| compound | symmetry | case | theory | remark | result | expt. |
|---|---|---|---|---|---|---|
| Al<sub>8</sub>C<sub>2</sub>OS<sub>7</sub> | #8 | -0.75% biaxial strain in the (010) plane | MACE-MPA-0 (machine-learned potential) | - | volume 19 Å³/atom | - |
| BiO<sub>6</sub>Pb<sub>2</sub>Ta | #123 | at 4 GPa | r2SCAN | - | density of states within about 0.2 eV of the Fermi level 0.180 states/eV per atom | - |
| Sr3Al3Ge2TaO14 | P321 | on the lattice of Sr3Ga3Ge2TaO14 | PBEsol | doubtful | hole mass (harmonic mean over directions) 2.881 m_e | - |
| S<sub>6</sub>Se<sub>2</sub>Ta<sub>3</sub>V | #156 | - | rVV10 | doubtful: a missing or small moment may come from starting with too little spin, or none | spin polarisation near the Fermi level -4.35 % | - |
| Gd<sub>5</sub>IrLaSe<sub>2</sub> | #38 | - | PBEsol | - | density 9.611 g/cm³; mean distance to the nearest neighbour 2.956 Å; lattice constant a 3.859 Å; lattice constant b 14.26 Å; lattice constant c 8.009 Å; mean distance from the Gd site to its first shell of neighbours 3.007 Å | - |
| C10H6S2 | P-1 | at 1.5 GPa | evGW0@r²SCAN | - | calculated band gap 4.3 eV | - |
| Bi<sub>4</sub>Mg<sub>2</sub>Pt<sub>4</sub>TiZr | #82 | - | SevenNet-l3i5 (machine-learned potential) | - | energy of formation -0.6 eV/atom | - |
| zinc-blende InP | #216 | +2.25% shear strain between [001] and [110] | HSE06 | - | calculated band gap 1.3 eV | unstrained InP (F-43m): band gap 1.35 eV (300 K) |